crystal & space group & theory & result & measured \\
\hline
GeTe & P2₁3, cubic & r2SCAN+rVV10 & theoretical density 6.28 g/cm^3; ΔE vs. competing phases 46 meV per atom; atomisation energy per atom 3.29 eV per atom & GeTe (R3m): density = 6.14 g/cm³, cohesive energy = 589 kJ/mol (heats of formation) \\
BaSrV₂O₆ & Cmc2₁, orthorhombic & r2SCAN+U & theoretical density 5.52 g/cm^3; ΔE vs. competing phases 80 meV per atom & - \\
Pd6PH2 & Pmma & r2SCAN & theoretical density 10.13 g/cm^3; ΔE vs. competing phases 18 meV per atom; atomisation energy per atom 3.90 eV per atom; density of states at the Fermi energy 0.33 per eV per atom & - \\
Hg₃O(NO₃)N & P3m1, trigonal & r2SCAN+D4 & theoretical density 8.41 g/cm^3; ΔE vs. competing phases 221 meV per atom & - \\
Sc₁₀MoN₁₁ & C2/m, monoclinic & PBEsol & theoretical density 4.85 g/cm^3; ΔE vs. competing phases 0 meV per atom; density of states at the Fermi energy 0.17 per eV per atom & - \\
SrCaNb₂O₆ & Pmn2₁, orthorhombic & r2SCAN & theoretical density 5.36 g/cm^3; ΔE vs. competing phases 57 meV per atom; atomisation energy per atom 6.44 eV per atom; density of states at the Fermi energy 0.31 per eV per atom & - \\
AuAlSnTe₄ & P2/m, monoclinic & HSE06+D3 & theoretical density 7.54 g/cm^3; ΔE vs. competing phases 84 meV per atom & - \\
Ca2SnGeTe4 & Imma & r2SCAN+rVV10 & theoretical density 5.27 g/cm^3; ΔE vs. competing phases 65 meV per atom; atomisation energy per atom 3.73 eV per atom & - \\